First-principles data

Formula, Space group, Theory, Result
MgZn₃Te₄, I-42m, r2SCAN+rVV10, magnetic moment 0.00 μB per atom
YInSn₂, P4/mmm, GGA-PBEsol, ρ 7.43 g/cc; energy relative to the most stable decomposition products 4 meV per atom; density of states at the Fermi level 0.46 per eV per atom